DFT results

PET-OMat-S (machine-learned potential) run on trigonal ordered In0.75Ga0.125Al0.125N (P3m1, #156), +2.4% (0001) biaxial strain, out-of-plane dimension fixed finished: strain energy = 15.97 meV per atom, mean in-plane stress σ∥ (positive = tensile) = 6.839 GPa